First-principles data

r²SCAN predicts that Li2GeO3 (C2/c, monoclinic) has a crystal density of 4.45 g/cm³, an energy above the lowest-energy combination of other phases of -42 meV per atom and a crystal binding energy relative to isolated atoms of 4.73 eV atom⁻¹. Experiment gives Li2GeO3 (orthorhombic, Cmc21) a density of 3.53 g/cm³.
r²SCAN+rVV10 gives Zn2ScTe4 (R-3m, rhombohedral) a crystal density of 5.52 g/cm³, an energy above the lowest-energy combination of other phases of 117 meV per atom, a crystal binding energy relative to isolated atoms of 3.20 eV atom⁻¹ and a DOS at EF of 0.47 per eV per atom.
r²SCAN gives the (10-14) Sr3(BO3)2 surface (R-3c, rhombohedral) a surface formation energy of 0.8 J m⁻².
r²SCAN+U predicts that the (0001) Ba2CdMnO4 surface (P3_121, trigonal) has an IP of 3.5 eV.